Simulation summary

gold (111) surface, bare before adsorption, with 3.4 × 10¹⁴ F atoms/cm² adsorbed, reaction F(g) → F(surface), in-plane supercell area: 0.87 nm2 | r2SCAN+rVV10 (remark: this method missed its lab check) | average reaction energy from zero to this coverage: -2.84 eV
clean NiSi(010) surface (indexed in Pnma with b as the shortest axis), surface Si atom (bonded to 4 Ni and Si, and to Ti of the adsorbate; 0.1 Å below the adsorbate-free surface's top heavy atom) beside reacted TiBr4 (split into Br3Ti (on Ni and Si) and Br (on Si)), adsorbed at an areal density of 0.89/nm² | r2SCAN ΔSCF on r2SCAN+rVV10 geometries (remark: its lab check passed, but had no case like this; the thin slab distorts; the surface is metastable, as it has a lower form; other products may be lower) | EB(Si 2p3/2) (EF = 0, calibrated to one experimental line): 99.03 eV | ΔEB(Si 2p3/2) relative to the substrate line: -0.54 eV | initial-state term of ΔEB(Si 2p3/2) relative to the substrate line: -0.48 eV | core-hole screening contribution to the Si 2p3/2 BE shift relative to the substrate signal: -0.06 eV